Calculated properties

| formula | space group | system | functional | result |
|---|---|---|---|---|
| WReS4 | - | sheet | DFT (PBEsol) | work function 4.37 eV |
| Sc$_{2}$Rh$_{4}$Pt$_{2}$B(101) | I4/mmm, tetragonal | film thickness 13.8 Å | r2SCAN meta-GGA | work function 4.83 eV |
| ordered Ta$_{1.5}$Nb$_{0.5}$Mn | P4/mmm, tetragonal | - | SevenNet-l3i5 (machine-learned potential) | bulk modulus 209 GPa |
| LaNiRhSn$_{2}$ | P4/nmm, tetragonal | - | r2SCAN meta-GGA | formation energy -0.72 eV per atom |